Simulation summary

Crystal	Space group	Functional	Remark	Formation energy referenced to the Pmmm phases of PbSn2HgTe4 and PbSn2CdTe4 [meV/atom]
Pb2Sn4CdHgTe8	Fmmm, orthorhombic	HSE06	doubtful: it includes the strain energy of another functional's geometry	-0.621